Simulation summary

Pt5Ga3 [Pbam], -3% uniaxial strain along [001] | PET-MAD-S 1.6 (machine-learned potential) | energy relative to the unstrained cell: 3.841 meV/atom | uniaxial stress, positive in tension: -2.644 GPa
Nb7Co6 [R-3m], +2% uniaxial strain along [1-100], other dimensions held | PET-OMAD-S (machine-learned potential) | energy relative to the unstrained cell: 5.011 meV/atom | uniaxial stress, positive in tension: 5.732 GPa
trigonal MoNb₄Si₃C₈ [P3m1, No. 156], (0001) biaxial strain, ε∥ = +1.6%, ε⊥ = 0 | DFT (PBEsol) | energy relative to the unstrained cell: 8.456 meV/atom | mean in-plane stress, positive in tension: 6.862 GPa
NbAs2 [C2/m], +2.4% biaxial strain in the (001) plane | BEEF-vdW | energy relative to the unstrained cell: 16.05 meV/atom | mean in-plane stress, positive in tension: 5.556 GPa
orthorhombic ordered Mg₀.₂Zn₀.₈O [Immm, No. 71], (001) biaxial strain, ε = +2% | rigid-ion Morse (force field) | energy relative to the unstrained cell: 8.203 meV/atom | mean in-plane stress, positive in tension: 6.979 GPa
C54 titanium disilicide, +1.5% [100]/[001] shear strain | PET-OMat-S (machine-learned potential) | energy relative to the unstrained cell: 1.054 meV/atom | shear stress: 1.560 GPa
hexagonal Nb₃GeO₆ [P6₃22, No. 182], (0001) biaxial strain, ε∥ = +1.6%, ε⊥ = 0 | SevenNet-l3i5 (machine-learned potential) | energy relative to the unstrained cell: 7.339 meV/atom | mean in-plane stress, positive in tension: 5.291 GPa
Bi2SbTe3 [P-3m1], -4.5% uniaxial strain along [0001], other dimensions held | rev-vdW-DF2 (remark: doubtful) | energy relative to the unstrained cell: 12.16 meV/atom
trigonal Ca₂TeF₂ [P3̄m1, No. 164], (112̄0) biaxial strain, ε = -0.5% | r2SCAN+SOC | energy relative to the unstrained cell: 0.341 meV/atom | mean in-plane stress, positive in tension: -0.526 GPa
cubic perovskite SrFeO3 [Pm-3m], +2% biaxial strain in the (111) plane, other dimensions held | CHGNet 0.3.0 (machine-learned potential) | energy relative to the unstrained cell: 7.607 meV/atom | mean in-plane stress, positive in tension: 4.687 GPa
trigonal SnMg₄SiO₈ [P3m1, No. 156], under uniaxial strain of +2% in the [11̄00] direction, other dimensions fixed | PET-OMAD-S (machine-learned potential) | energy relative to the unstrained cell: 1.843 meV/atom | uniaxial stress, positive in tension: 2.408 GPa
monoclinic ScO₂ (scandium dioxide) [C2/m, No. 12], (001) biaxial strain, ε = -2.4% | DFT (PBEsol) (remark: doubtful: two programs disagree under PBEsol) | energy relative to the unstrained cell: 12.39 meV/atom